intermetallic Ba2Ir3Pt (Cm, no. 8) was studied in PET-OMat-S (machine-learned potential), where its enthalpy of formation equals -0.19 eV atom⁻¹.
Within optB86b-vdW, NpRh2Ge2 (neptunium rhodium germanide) (I4/mmm, no. 139) (remark: doubtful: it includes the strain energy of another functional's geometry) is found to have an enthalpy of formation of -0.47 eV atom⁻¹.
Within N12, intermetallic MnNi6Zn (P4/mmm, no. 123) (remark: doubtful: it includes the strain energy of another functional's geometry) is found to have an enthalpy of formation of -0.12 eV atom⁻¹.
Zr2TiPtSe8 (zirconium titanium platinum selenide) (P2/m, no. 10) was studied in rev-vdW-DF2, where its enthalpy of formation equals -1.01 eV atom⁻¹.
intermetallic YCu4Ga (Cmmm, no. 65) was studied in DFT-LDA (remark: doubtful: it includes the strain energy of another functional's geometry), where its enthalpy of formation equals -0.32 eV atom⁻¹.
Within DFT (PBEsol), ZnGaAlO4 (zinc gallium aluminum oxide) (I-4, no. 82) is found to have an enthalpy of formation of -2.12 eV atom⁻¹.
Within HSE06 hybrid DFT, RuIrNi4Si6 (ruthenium iridium nickel silicide) (Pmm2, no. 25) is found to have an enthalpy of formation of -0.57 eV atom⁻¹.
Within MACE-MPA-0 (machine-learned potential), intermetallic Co4PtNiAl2 (Cmmm, no. 65) is found to have an enthalpy of formation of -0.30 eV atom⁻¹.
TiAuB (titanium gold boride) (P-3m1, no. 164) was studied in MACE-MPA-0 (machine-learned potential), where its enthalpy of formation equals -0.65 eV atom⁻¹.
TiCoPtZn (I-4m2) was studied in DFT (PBEsol), where its enthalpy of formation equals -0.57 eV atom⁻¹.
IrCo5 (P-62m) was studied in BEEF-vdW (remark: doubtful: it includes the strain energy of another functional's geometry), where its enthalpy of formation equals 0.04 eV atom⁻¹.
Within PET-OMat-S (machine-learned potential), Ti4WMn5 (P4/mmm) is found to have an enthalpy of formation of -0.27 eV atom⁻¹.
WCo4Pt (F-43m) was studied in DFT-LDA (remark: doubtful: it includes the strain energy of another functional's geometry), where its enthalpy of formation equals -0.09 eV atom⁻¹.
Within HSE06 hybrid DFT, SrCa3Au4 (P3m1) is found to have an enthalpy of formation of -0.53 eV atom⁻¹.
Within rev-vdW-DF2, Ca2GaSe4 (calcium gallium selenide) (P21/c, no. 14) is found to have an enthalpy of formation of -1.33 eV atom⁻¹.
Within r2SCAN meta-GGA, Mg3CdZn2Te6 (magnesium cadmium zinc telluride) (Cm, no. 8) is found to have an enthalpy of formation of -0.80 eV atom⁻¹.